Calculated properties

crystal  system  method  remark  result
amorphous TiO2 with 4.1 OH per 100 Å² of surface  reaction O-H* + Ru(tmm)(CO)3 → O-Ru(CO)3(tmm·H)* (Ru(tmm)(CO)3 = tricarbonyl(trimethylenemethane)ruthenium) at a full inhibitor layer of trimethoxy(propyl)silane (bound by Si(nPr)(OMe)3 + H* → SiC5H13O2* + CH4O; 2.0 per nm²), less one molecule per cell,, 10 Pa gas pressure, 1.46 nm² cell  transition-state theory on optB88-vdW//r2SCAN+rVV10  not checked against measurements; one patch of a glass that a learned potential made; the product can fall back, so it assumes a further step that takes 1 s; with estimated vibrations  log10(net TOF / s⁻¹) at 150 °C, without competing reactions -4.2; log10(net TOF / s⁻¹) at 250 °C, without competing reactions -5.4; log10(net TOF / s⁻¹) at 350 °C, without competing reactions -6.8
F interstitial in amorphous InGaZnO4 (cooling rate 270 K/ps)  fluoride when the charge is -1, F bridging Ga, Ga and Zn at 2.05, 2.07 and 2.12 Å respectively, Fermi level at the CB minimum, μ_F taken from ½F2  HISS  a learned potential made the glass; not checked against measurements; one site in one model; includes a lasting rearrangement of the glass  E_f (q = -1) -3.87 eV